DFT results

CaLaFeMoO6 (Pc, #7); r2SCAN+U; lowest zone-center optical phonon frequency: 92 cm-1
La3InTe6 (Cmc21); r2SCAN+rVV10; lowest zone-center optical phonon frequency: 40 cm-1; ω_max(Γ) with LO–TO splitting: 188 cm-1; mean wavenumber of the polar vibrational modes: 116 cm-1